{"formula": "ZnZrSb2", "sg": "R3m", "xc": "PET-OMAD-S (machine-learned potential)", "second-order elastic constant C44 [GPa]": 1.22, "ν (Hill average)": 0.472}